First-principles data

| compound | symmetry | system | theory | remark | result |
|---|---|---|---|---|---|
| two-atom system of uncharged C and Cd in free space | - | different orbitals for different spins, lowest state found | scalar-relativistic r2SCAN | - | N↑ − N↓ at 0.45 Å separation 2; N↑ − N↓ at 0.5 Å separation 2; N↑ − N↓ at 0.6 Å separation 2; N↑ − N↓ at 0.7 Å separation 2; N↑ − N↓ at 0.8 Å separation 2; N↑ − N↓ at 0.9 Å separation 2 |
| SiOₓ (amorphous, x = 1.75, cell formula Si40O70) | - | reaction Si-O + NH3 → Si-NH2 + H-O of one molecule with one Si-O bond, lowest identified by screening such bonds | r2SCAN+rVV10 | barely checked against measurements; the glass is a bond-switching model; probably about 0.2 eV too low, to judge by coupled cluster on molecules | transition state energy E_TS (referenced to the free gas and pristine glass) 0.40 eV |
| InN (indium nitride) | P63mc, #186 | iron on an indium site at an I1-type (0001) stacking fault, q = 0 | r2SCAN meta-GGA | not checked against measurements | segregation energy at the site closest to the fault plane (negative = bound) 0.021 eV; minimum segregation energy among sites near the fault, negative if attractive -0.006 eV; change in fault energy per 1% of sites, estimated for a dilute random solid solution -0.2 mJ/m² |
| W (tungsten) | - | substitutional Hf atom (Hf_{W}) | GGA-PBEsol | this method missed its lab check | trace of the relaxation volume tensor 3.3 Å^3; slope of the defect formation energy versus biaxial strain in the (110) plane (tensile positive) -79 meV/%; strain coefficient of the formation energy for uniaxial stress along [100], tension positive -30 meV/% |